Calculated properties

Q: What does PBEsol give for the (010) surface of Rb2SnZn2Te4 [C2/m] (6.7 Å film)?
A: The surface energy is 0.33 J/m2.

Task: estimate the SevenNet-0 (machine-learned potential) result for Y₃IrAu₂In₃ [P-62m, hexagonal].
Answer: volume 23.0 Å³/atom

Q: What does r²SCAN give for the (11-20) facet of HfZrAsP [P-3m1, trigonal] (9.2 Å thick layer)?
A: The calculated band gap is 0.00 eV.

Task: estimate the WC result for MgAs₂P₂ [P2₁/c, monoclinic].
Answer: energy of formation -0.23 eV/atom

Q: What does r²SCAN give for a neutral Zr monovacancy (V_{Zr}) (site 3 of 5) in Zr₁₂InAl₃ [P4/mmm, tetragonal] (32-site supercell, all Δμ = 0 relative to the elemental phases)?
A: The defect formation energy is 2.06 eV.

Q: What does LDA give for a neutral Cd vacancy (site 3 of 3) in Cd3InAlO6 [R3m] (33-atom cell) (remark: doubtful: the moment doesn't fit the electron count, so bands are partly filled on this k-mesh)?
A: The calculated widest gap near the Fermi level is 0.270 eV and the calculated gap between filled and empty levels is 0.000 eV.

Task: estimate the PBEsol result for the (100) facet of BaMnP [P4/nmm, tetragonal] (9.4 Å thick layer).
Answer: work function 2.75 eV

Q: What does HSE06 give for the (111) facet of RhNi₃ [Pm-3m, cubic] (8.2 Å thick layer) (remark: doubtful: it includes the strain energy of another functional's geometry)?
A: The surface energy is 1.16 J/m2.